tetragonal Al₂AuCuS₄ in I-42m by HSE06 => calculated bandgap 2.13 eV
orthorhombic CrGaSe₃ in Cmc2₁ by HSE06 => calculated bandgap 1.54 eV